First-principles data

r2SCAN+SOC gives ZrSiGe2O8 (Immm) (5 GPa) a cell volume per atom of 10 Å³ per atom.